Formula, Space group, Theory, Electric field gradient Vzz at La [×10²¹ V/m²], Electric field gradient asymmetry η at the lanthanum nucleus, Absolute value of the nuclear quadrupole coupling constant of lanthanum [MHz], max. NQR freq. (La) [MHz], Electric field gradient Vzz at Te [×10²¹ V/m²], Electric field gradient asymmetry η at the tellurium nucleus
La2PtTe, R-3m, r2SCAN+rVV10, -6.84, 0.00, 34.1, 7.31, 3.67, 0.00